Simulation summary

HSE predicts that orthorhombic Fe₂GeO₅ (Pnnm) has a theoretical direct gap Eg^dir of 3.09 eV, a theoretical density of 4.30 g/cc and a ΔE vs. competing phases of -7 meV atom⁻¹.
r²SCAN gives cubic ZrNi₂ (Fd3̄m) a modulus of rigidity (G) of 82 GPa and an elastic modulus (E) of 214 GPa.
r²SCAN predicts that orthorhombic GaBN₂ (Pna2₁) has a net magnetic moment μ of 0.0 μB per atom.
GGA-PBEsol predicts that orthorhombic CrMn₃Al₂B₄ (Pmm2) has a modulus of rigidity (G) of 170 GPa and an elastic modulus (E) of 413 GPa.
r²SCAN predicts that monoclinic Li₂B₂Se₅ (C2/c) has a net magnetic moment μ of 0.0 μB per atom.
r²SCAN predicts that Lu2Fe4SnGeSi2 (Amm2) has a theoretical Eg of 0.0 eV.
r²SCAN gives trigonal Ca₂MgO₃ (P3̄m1) a theoretical density of 3.45 g/cc, a ΔE vs. competing phases of 80 meV atom⁻¹ and a cohesive energy of 5.46 eV per atom.
r²SCAN predicts that trigonal CaIr₃ (P3m1) has a formation energy per atom of -0.4 eV per atom.
r2SCAN+DMFT at 600 K with a fixed double counting gives CoGa4Al (I4/mcm) a share of the density of states projected onto magnetic ions at the poorer gap edge in dynamical mean-field theory (0 if there is no gap or a wide band sets it) of 0.00 %.
r2SCAN+rVV10 predicts that tetragonal NiHfTe (P4/nmm) has a theoretical density of 9.72 g/cc, a cohesive energy of 5.14 eV per atom and an electronic DOS g(EF) of 0.504 per eV per atom.
r²SCAN gives Ru2FeSi (Fm-3m) a formation energy per atom of -0.5 eV per atom.
r2SCAN+U predicts that CuNi2CrO6 (P-1) has a mean atomic volume of 11 Å^3/atom.
r2SCAN+rVV10 predicts that rhombohedral Rb₂HfW₃O₁₂ (R3̄m) has a formation energy per atom of -2.6 eV per atom.
PET-OMat, harmonic, on a structure that the potential relaxed and DFT didn't predicts that triclinic Co₃O₂(TeO₃) (P1̄) has a wavenumber of the lowest-lying q = 0 optical phonon computed with an ML potential (negative for an unstable mode) of 22 1/cm, a ML-potential frequency of the top Gamma-point phonon excluding the LO shift of 726 1/cm, a lowest phonon frequency at cell-doubling wavevectors from a machine-learning potential (negative if imaginary) of 12 1/cm, a largest imaginary phonon frequency from a machine-learning potential (given as negative, 0 if none) of 0 1/cm, an upper limit of the phonon spectrum predicted by an ML potential of 753 1/cm and an average vibrational frequency calculated with a machine-learned force field of 291 1/cm.
r2SCAN+rVV10 gives orthorhombic Cr₂Se₂IBr (Pmm2) a formation energy per atom of -0.8 eV per atom.
r2SCAN+rVV10 predicts that monoclinic CoPtGa₂Te₆ (P2₁/m) has a theoretical density of 7.06 g/cc, a ΔE vs. competing phases of 21 meV atom⁻¹, a cohesive energy of 3.56 eV per atom and an electronic DOS g(EF) of 0.17 per eV per atom.